Simulation summary

ordered Ga₀.₂₅Al₀.₇₅P (P4̄3m, no. 215), Pb_{Al} center, chemically ordered alloy by DFT-HSE06 => nearest-neighbour Pb–P distance, charge state +1 2.56 Å, displacement of Pb from the lattice site in charge state +1 0.00 Å